Calculated properties

When CoCl(ads) on CoSi2(111) (Si-term., 5.4 CH3/nm² preadsorbed) (periodic surface cell of 1.12 square nanometres) is calculated with RPBE//rev-vdW-DF2 (remark: the same calculation in rev-vdW-DF2 missed its lab check on clean surfaces; the surface itself rearranges), the ΔE_f (vs. Co(s), HCl(g), H2(g)) is -1.00 eV and the change in adsorption energy relative to the clean surface (positive = weaker binding) is -0.05 eV. When the Mo(NH3)P(PF3)4 adsorbate on the mixed molybdenum/nitrogen termination of beta-Mo2N(001) is calculated with r²SCAN+rVV10//rev-vdW-DF2 (remark: the same calculation in rev-vdW-DF2 missed its lab check), the formation energy E_f with respect to solid molybdenum and gaseous HF, PH3, NH3 and H2 is -13.53 eV. When O_i near the a-Al2O3/a-InGaZn4O7 interface (6.7 Å into the amorphous InGaZn4O7 from interface 1, bonded to 2 O at charge +2, bonded to 1 Ga + 1 In + 2 Zn at charge -2, Fermi level at the VBM of amorphous InGaZn4O7, against O2 molecules) is calculated with DFT-r2SCAN (remark: one site in one model; not checked against measurements), the E_f (q = +2) is 0.67 eV, the E_f (q = +1) is 0.51 eV, the E_f (q = 0) is 0.59 eV, the E_f (q = -1) is 1.39 eV and the E_f (q = -2) is 1.70 eV. We ran r²SCAN+rVV10//rev-vdW-DF2 on Rh(PF3)/RhSi(011) (MnP-type, b < a < c setting, Si-terminated) with 15.2 Si/nm² preadsorbed (periodic surface cell of 1.58 square nanometres) (remark: the same calculation in rev-vdW-DF2 missed its lab check on clean surfaces) and found that its formation energy relative to Rh(s), HF(g), PH3(g) and H2(g) is -4.18 eV and its change in adsorption energy relative to the clean surface (positive = weaker binding) is -1.34 eV. We ran r²SCAN+rVV10//rev-vdW-DF2 on NiCl adsorbed on Al-terminated Ni2Al3(10-11) (remark: the same calculation in rev-vdW-DF2 missed its lab check) and found that its ΔE_f (vs. Ni(s), HCl(g), H2(g)) is -2.27 eV. When one Cl atom replacing one O atom in a-InGaZnO4 cooled at a rate of 270 K ps⁻¹ (at an O site with original Zn–O bonds of 1.87 and 1.98 Å and In–O bonds of 2.08 and 2.22 Å, E_F at the CBM, referenced to ½Cl2 and ½O2) is calculated with DFT-r2SCAN (remark: a learned potential made the glass; not checked against measurements; one site in one model; includes a lasting rearrangement of the glass), the E_f (q = +1) is 0.43 eV. We ran r²SCAN+rVV10//rev-vdW-DF2 on HCOO adsorbed on Mo(110) precovered with 1.1 PhMe per nm² (1.75 nm² cell) (remark: the same calculation in rev-vdW-DF2 missed its lab check on clean surfaces) and found that its formation energy relative to H2O(g), CH4(g) and H2(g) is -0.17 eV. When F on O's site in amorphous Ga-Zn oxide (Ga:Zn = 5:1) (at an O site originally bonded to Ga at 1.84 Å, Ga at 1.88 Å, Ga at 1.90 Å, Fermi level at the conduction band minimum, against ½F2 and ½O2) is calculated with DFT-HSE06 (remark: a learned potential made the glass; not checked against measurements; one site in one model; includes a lasting rearrangement of the glass), the E_f (q = -1) is 0.32 eV. When the oxygen vacancy (V_O) close to the interface of arsenic-terminated GaAs(001) with Al2O3 (2.2 Å into the amorphous Al2O3 from interface 1, the upper As-terminated (001) face of GaAs against Al2O3, at a site bonded to 4 Al, Fermi level at the VBM of GaAs, against O2 molecules) is calculated with DFT-HSE06 (remark: one site in one model; includes a wider rearrangement of the stack; not converged with the cell's size; not checked against measurements), the E_f (q = 0) is 6.01 eV. When atomic H adsorbed on Al/Sc-terminated Al3Sc(111) precovered with 2.5 (MeCp) per nm² (2.03 nm² cell) is calculated with optB88-vdW//rev-vdW-DF2 (remark: the same calculation in rev-vdW-DF2 missed its lab check on clean surfaces; the surface itself rearranges; may include a further rebuilding of the surface), the ΔE_f (vs. H2(g)) is -0.35 eV. We ran HISS on S_O near the amorphous HfO2/WS2 monolayer heterointerface (0.7 Å into the amorphous HfO2 from interface 1, at a site bonded to 2 Hf, Fermi level at the VBM of monolayer WS2, against orthorhombic S8 and O2 molecules) (remark: one site in one model; not converged with the cell's size; not checked against measurements) and found that its E_f (q = +2) is 1.13 eV. When NH2 on C2H5-precovered Ru(0001) (3.9 C2H5/nm²) (periodic surface cell of 1.02 square nanometres) is calculated with r²SCAN+rVV10//rev-vdW-DF2 (remark: the same calculation in rev-vdW-DF2 missed its lab check on clean surfaces), the reaction energy of formation from gaseous NH3 and gaseous H2 is -0.57 eV and the change in adsorption energy relative to the clean surface (positive = weaker binding) is 0.24 eV. When CH3NC(CH2)N adsorbed on Al-terminated NiAl(100) is calculated with r²SCAN+rVV10//rev-vdW-DF2 (remark: the same calculation in rev-vdW-DF2 missed its lab check), the formation energy relative to CH4(g), NH3(g) and H2(g) is 1.25 eV. We ran r²SCAN+rVV10//rev-vdW-DF2 on Ta(NH3)Cp(CO)3 adsorbed on N-terminated ε-TaN(10-11) (remark: the same calculation in rev-vdW-DF2 missed its lab check; some starts fell apart, so it may be short-lived) and found that its formation energy E_f with respect to solid tantalum and gaseous CH4, H2O, NH3 and H2 is 6.67 eV. We ran DFT-HSE06 on an O vacancy near the interface of a Hf0.5Zr0.5O2 and SiO2 bilayer on Si(001), Hf0.5Zr0.5O2 outermost (4.6 Å into the amorphous Hf0.5Zr0.5O2 from interface 2, the first interface of SiO2 with Hf0.5Zr0.5O2, at a site bonded to 2 Hf + 1 Zr, Fermi level at the VBM of Si, against O2 molecules) (remark: one site in one model; a nearby site is lower; a lower state of another sort isn't counted; not checked against measurements) and found that its E_f (q = 0) is 6.02 eV. When Cl_i defect in amorphous In-Zn oxide, cation ratio In:Zn = 1:3 (at a site where it rests at charge -1 as a chloride ion, with Cl bonded to Zn at 2.36 Å, Zn at 2.67 Å, Zn at 2.71 Å, Zn at 2.77 Å, Fermi level at the conduction band minimum, against ½Cl2) is calculated with DFT-HSE06 (remark: a learned potential made the glass; not checked against measurements; one site in one model; a lower form exists; includes a lasting rearrangement of the glass), the E_f (q = -1) is -0.12 eV. When F on O's site in amorphous In-Ga-Zn oxide (In:Ga:Zn = 1:3:2) (at an O site originally bonded to Ga at 1.87 Å, Ga at 1.87 Å, Ga at 1.88 Å, Fermi level at the conduction band minimum, against ½F2 and ½O2) is calculated with DD-PBE0 (remark: a learned potential made the glass; not checked against measurements; one site in one model), the E_f (q = +1) is 0.70 eV. We ran DFT-r2SCAN on In on Al's site near the interface of Al2O3 on As-terminated In0.5Ga0.5As(001) (0.4 Å into the amorphous Al2O3 from interface 1, the upper As-terminated (001) face of In0.5Ga0.5As against Al2O3, at a site bonded to 4 O, Fermi level at the VBM of In0.5Ga0.5As, against tetragonal In and fcc Al) (remark: one site in one model; includes a wider rearrangement of the stack; not converged with the cell's size; not checked against measurements) and found that its E_f (q = -1) is 3.97 eV and its E_f (q = -2) is 3.94 eV. We ran DFT-HSE06 on interstitial H near the interface of Al2O3 on In-terminated InP(001) (9.1 Å into the InP from interface 1, the upper cation-terminated (001) face of InP against Al2O3, bonded to 1 P at charge +1, bonded to 1 In at charge -1, Fermi level at the VBM of InP, against H2 molecules) (remark: one site in one model; not checked against measurements) and found that its E_f (q = +1) is 0.16 eV and its E_f (q = 0) is 1.72 eV. When Si/Ti-terminated Ti5Si3(0001) with adsorbed cyclo-CH(SiCl2)CHCHCHCH is calculated with optB88-vdW//rev-vdW-DF2 (remark: the same calculation in rev-vdW-DF2 missed its lab check; the program warned about an electronic state; some starts fell apart, so it may be short-lived), the formation energy relative to HCl(g), SiH4(g), CH4(g) and H2(g) is 1.30 eV. When Ge on Si's site near the interface of SiO2 on Si0.75Ge0.25(001) strained to Si (5.5 Å into the amorphous SiO2 from interface 2, at a site bonded to 4 O, Fermi level at the VBM of Si0.75Ge0.25, against Ge and Si) is calculated with DFT-HSE06 (remark: one site in one model; not checked against measurements), the E_f (q = 0) is 3.72 eV. We ran DFT-r2SCAN on O_i near the a-HfO2/a-InGa3Zn2O8 interface (2.5 Å into the amorphous HfO2 from interface 1, bonded to 2 Hf + 1 O at charge +2, bonded to 3 Hf + 1 Zn at charge -2, Fermi level at the VBM of amorphous InGa3Zn2O8, against O2 molecules) (remark: one site in one model; includes a wider rearrangement of the stack; the defect moves or rebonds away from this site; not checked against measurements) and found that its E_f (q = -2) is 3.75 eV. We ran optB88-vdW//rev-vdW-DF2 on SiI2N(CH3)2(ads) on the mixed Si–Ti termination of C54-TiSi2(131) (unit cell edges a < b < c) (remark: the same calculation in rev-vdW-DF2 missed its lab check; an adsorbate has partly split; some starts fell apart, so it may be short-lived) and found that its formation energy, gas references CH4, NH3, SiH4, HI and H2 is -2.79 eV. When O_i near the a-HfO2/a-In2O3 interface (a-HfO2, 2.5 Å from interface 1, bonding 2 Hf + 1 O (charge +2) / 3 Hf (charge -2), E_F = E_v of a-In2O3, vs. the O2 molecule) is calculated with HISS (remark: one site in one model; not checked against measurements), the E_f (q = +1) is -0.27 eV and the E_f (q = 0) is 0.67 eV. We ran RPBE//rev-vdW-DF2 on CCHCHCC(ads) on Ir(100) (remark: the same calculation in rev-vdW-DF2 missed its lab check) and found that its reaction energy of formation from gaseous CH4 and gaseous H2 is 6.63 eV. We ran DFT-r2SCAN on an In vacancy in the interface region of HfO2 on In-terminated InAs(001) (3.5 Å into the InAs from interface 2, the lower cation-terminated (001) face of InAs against HfO2, at a site bonded to 4 As, Fermi level at the VBM of InAs, against tetragonal In) (remark: one site in one model; the defect moves or rebonds away from this site; not checked against measurements) and found that its E_f (q = +1) is 2.30 eV. When an As vacancy near the interface of pseudomorphic In0.5Ga0.5As on InP(001) (9.6 Å into the In0.5Ga0.5As from interface 2, at a site bonded to 2 Ga + 2 In, Fermi level at the VBM of In0.5Ga0.5As, against grey As) is calculated with HISS (remark: one site in one model; not converged with the cell's size; not checked against measurements), the E_f (q = -1) is 4.28 eV. We ran HISS on O_i defect in amorphous In-Zn oxide, cation ratio In:Zn = 2:1 (site whose relaxed geometry at charge 0 is a peroxide anion, neighbors In at 2.11 and 2.23 Å for one O, Zn at 1.97 Å and In at 2.20 Å for its partner, E_F at the bottom of the conduction band, ½O2 as reference) (remark: a learned potential made the glass; not checked against measurements, and a related check on crystals missed; one site in one model; includes a lasting rearrangement of the glass) and found that its E_f (q = -2) is -1.72 eV. When O interstitial close to the Ge(001)/Al2O3 interface (0.5 Å into the Ge from interface 2, the lower (001) face of Ge against Al2O3, bonded to 3 Ge at charge 0, bonded to 1 Al + 2 Ge at charge -2, Fermi level at the VBM of Ge, against O2 molecules) is calculated with DFT-HSE06 (remark: one site in one model; includes a wider rearrangement of the stack; the defect moves or rebonds away from this site; not converged with the cell's size; its depth differs with its charge; not checked against measurements), the E_f (q = -2) is -0.14 eV. When H_i defect in amorphous In-W oxide, cation ratio In:W = 14:1 (average over sites, Fermi energy at the conduction band bottom, with respect to ½H2) is calculated with DFT-HSE06 (remark: a learned potential made the glass; not checked against measurements; single trapped electrons weren't searched, and may be lower in hybrids; some of its traps are shallow in r2SCAN, and may ionise in a larger cell), the E_f (q = -1) is 0.69 eV. When SiH2CH3(ads) on Pt(111) is calculated with r²SCAN+rVV10//rev-vdW-DF2 (remark: the same calculation in rev-vdW-DF2 missed its lab check), the formation energy relative to CH4(g), SiH4(g) and H2(g) is -1.32 eV. We ran HISS on hydrogen interstitial defect in amorphous In-Hf-Zn oxide of metal composition In:Hf:Zn = 3:1:2 (average over sites, Fermi energy at the conduction band bottom, with respect to ½H2) (remark: a learned potential made the glass; not checked against measurements; some of its traps are shallow in r2SCAN, and may ionise in a larger cell) and found that its E_f (q = -1) is 0.07 eV.